According to RPBE at r²SCAN's lattice, the Si–Ga complex (Si_Al–Ga_Al) in θ-Al2O3 (q = +1, point group C1) has a mean Si–O distance (defect Si to 4 O neighbours) of 1.653 angstrom. According to HSE06-D3(BJ) on r²SCAN+rVV10 geometries, a bilayer of HfSSe (S-Hf-Se from the bottom) midway between AbC AbC and AbC BcA stacking (sites lettered from the bottom, anions in capitals) (remark: not checked against measurements) has a potential step (top vacuum minus bottom vacuum) of -85.1 mV.